Calculated properties

Li2Sn5 [P4/mbm] by PET-OMAD-S (machine-learned potential) => ΔE_f -0.24 eV per atom
SiPb [P63mc], (11-20) surface plane, thickness t = 8.8 Å by DFT-LDA => E_vac − E_VBM 4.77 eV